Simulation summary

Calculations on TcGe [P2_13] with DFT-r2SCAN yield a transport spin polarisation P_t (negative for minority spin) of 0.00 %, a minimum plasma energy ħω_p over all directions of 2.91 eV, a maximum plasma frequency over all directions of 2.91 eV, an electron mean free path–resistivity product λρ_0 of 15.5 10⁻¹⁶ Ω m², a (ρλ)_min (best transport axis) of 15.5 10⁻¹⁶ Ω m² and a resistivity–mean free path product along the least favorable axis of 15.5 10⁻¹⁶ Ω m².

Calculations on Ir2B3 [P6_3/mmc] with DFT-r2SCAN yield a transport spin polarisation P_t (negative for minority spin) of 0.00 %, a minimum plasma energy ħω_p over all directions of 2.16 eV, a maximum plasma frequency over all directions of 5.55 eV, an electron mean free path–resistivity product λρ_0 of 14.8 10⁻¹⁶ Ω m², a (ρλ)_min (best transport axis) of 10.7 10⁻¹⁶ Ω m² and a resistivity–mean free path product along the least favorable axis of 62.3 10⁻¹⁶ Ω m².

Calculations on ordered TaGe0.25Si1.75 [P6_222] with DFT-r2SCAN yield a transport spin polarisation P_t (negative for minority spin) of 0.00 %, a minimum plasma energy ħω_p over all directions of 2.95 eV, a maximum plasma frequency over all directions of 3.44 eV, an electron mean free path–resistivity product λρ_0 of 23.5 10⁻¹⁶ Ω m², a (ρλ)_min (best transport axis) of 21.1 10⁻¹⁶ Ω m² and a resistivity–mean free path product along the least favorable axis of 30.8 10⁻¹⁶ Ω m².

Calculations on rock-salt silicon carbide [Fm-3m] with DFT-r2SCAN yield a transport spin polarisation P_t (negative for minority spin) of 0.00 %, a minimum plasma energy ħω_p over all directions of 2.80 eV, a maximum plasma frequency over all directions of 2.80 eV, an electron mean free path–resistivity product λρ_0 of 31.5 10⁻¹⁶ Ω m², a (ρλ)_min (best transport axis) of 31.5 10⁻¹⁶ Ω m² and a resistivity–mean free path product along the least favorable axis of 31.5 10⁻¹⁶ Ω m².

With r2SCAN+rVV10, we obtain for Ag2CdBi [Pmm2] a transport spin polarisation P_t (negative for minority spin) of 0.00 %, a Fermi velocity (RMS average) of 10.26 10⁵ m/s, a minimum plasma energy ħω_p over all directions of 5.52 eV, an electron mean free path–resistivity product λρ_0 of 14.5 10⁻¹⁶ Ω m², a (ρλ)_min (best transport axis) of 12.7 10⁻¹⁶ Ω m² and a resistivity–mean free path product along the least favorable axis of 17.0 10⁻¹⁶ Ω m².

With r2SCAN+rVV10, we obtain for TlPb6Bi3 [R-3m] a transport spin polarisation P_t (negative for minority spin) of 0.00 %, a Fermi velocity (RMS average) of 9.84 10⁵ m/s, a minimum plasma energy ħω_p over all directions of 4.39 eV, an electron mean free path–resistivity product λρ_0 of 11.5 10⁻¹⁶ Ω m², a (ρλ)_min (best transport axis) of 9.2 10⁻¹⁶ Ω m² and a resistivity–mean free path product along the least favorable axis of 23.8 10⁻¹⁶ Ω m².

With DFT-r2SCAN, we obtain for Hf2CN [R-3m] a transport spin polarisation P_t (negative for minority spin) of 0.00 %, a minimum plasma energy ħω_p over all directions of 6.65 eV, a maximum plasma frequency over all directions of 6.97 eV, an electron mean free path–resistivity product λρ_0 of 10.7 10⁻¹⁶ Ω m², a (ρλ)_min (best transport axis) of 10.4 10⁻¹⁶ Ω m² and a resistivity–mean free path product along the least favorable axis of 11.1 10⁻¹⁶ Ω m².

Calculations on BaNb3S6 [P-62m] with DFT-r2SCAN yield a transport spin polarisation P_t (negative for minority spin) of 0.00 %, a minimum plasma energy ħω_p over all directions of 0.45 eV, a maximum plasma frequency over all directions of 2.37 eV, an electron mean free path–resistivity product λρ_0 of 40.4 10⁻¹⁶ Ω m², a (ρλ)_min (best transport axis) of 27.5 10⁻¹⁶ Ω m² and a resistivity–mean free path product along the least favorable axis of 586.8 10⁻¹⁶ Ω m².